At the PBEsol level, Li2CS2O [Cc] shows a ΔE_mix vs. C2/c Li2CO3 and C2/c Li2CS3 of 38.06 meV per atom.